{"compound": "C", "space_group": "Fd-3m", "system": "under a constant hydrostatic pressure of 8 GPa, in shear on (111) along [11-2], other stresses relaxed, stress and strain counted from the hydrostatic state", "method": "DFT (r2SCAN)", "strain along the plane normal under 34.1% shear [%]": 3.0}